MoPt2 (space group Immm), (100) surface, 9.6 Å film by MEAM (force field) => specific surface energy 2.57 J/m²